r2SCAN+rVV10 run on otherwise hydrogen-terminated Si(110) surface, gain peak (mostly the symmetric C-H stretch of CH3 bonded to Si) in the infrared difference spectrum (after less before, reacting groups only, field normal to the surface, 20 cm-1 line width) of the step Ga(CH3)3(g) → Ga(CH3)2* + CH3* (at two bonded surface atoms (bare Si and bare Si)), cell area 1.3 nm² (remark: not checked against measurements; the product may have lower forms) finished: infrared intensity gained (per cell, as that of one line of the same height) = 9.9 km/mol